Within r²SCAN+rVV10, CoPdSb2 (P-3m1, trigonal) is found to have a total magnetic moment per atom of 0.0 μB/atom.
Zn3In2Te6 (R3) was studied in DD-RSH-CAM with spin-orbit coupling, where its theoretical band gap Eg equals 1.5 eV.
CuInSiSe4 (I-4, tetragonal) was studied in r²SCAN+rVV10, where its cell volume per atom equals 25 Å³/atom.
Zr5As2Te4 (C2/m) was studied in DFT-r2SCAN, where its E_f equals -1.2 eV per atom.